Compound	Symmetry	System	Theory	Isomer shift against Ir metal (Ir) [mm/s]
orthorhombic MgIrIn	Fddd	193Ir Mössbauer spectrum	r2SCAN	-0.32
tetragonal IrCu3	P4/nmm	193Ir Mössbauer spectrum	r2SCAN	0.19
monoclinic FeIr2Ge4	C2/m	193Ir Mössbauer spectrum	r2SCAN	0.01
monoclinic Li2ScIrO6	P21/c	193Ir Mössbauer spectrum	r2SCAN	1.52